Computed values

formula & symmetry & system & method & remark & result \\
\hline
VS2H & R3m & +2% uniaxial strain along [1-100] & rVV10 & - & volume 13.7 Å^3/atom \\
AgMg4Pd2Rh & R-3m & under biaxial strain of +1.5% in the (11-20) plane & PBEsol & - & volume 16.0 Å^3/atom \\
CoPt4 & I4/mmm & (001)-layered antiferromagnetic order & PBEsol & - & cell length a 2.718 Å; unit-cell parameter c 19.20 Å; D_calc 19.65 g cm⁻³; average nearest-neighbor distance 2.647 Å \\
CaNbS3 & Pm-3m & - & r2SCAN & - & density of electronic states g(E) within roughly 0.2 eV on either side of the Fermi level 0.274 states/eV per atom \\
SnSi5C6 & P-4m2 & - & SCAN & doubtful: it includes the strain energy of another functional's geometry & ΔE_f -0.08 eV/atom \\
Al4CoNi2W & P4/mmm & - & r2SCAN & - & magnetic moment per atom 0.21 μB per atom \\
MgO2Sn & I4mm & - & MACE-MPA-0+D3(BJ) (machine-learned potential) & - & Voigt–Reuss–Hill shear modulus 26.54 GPa; Hill Young's modulus E_H 71.60 GPa; elastic tensor component C11 119.3 GPa; elastic tensor component C12 98.14 GPa; elastic tensor component C13 44.38 GPa; elastic tensor component C33 112.8 GPa \\
ordered Al0.5Ga0.5Se & Cm & - & TASK & - & calculated minimum direct energy gap 3.025 eV \\